Formula  Space group  System  Theory  Remark  CBM effective mass [m0]
Cs$_2$CoSeSF  Cm, #8  +1% uniaxial strain along [11-20]  DFT-PBEsol  doubtful: it relaxed to a cell whose proportions differ from the given one's by over 8%  0.80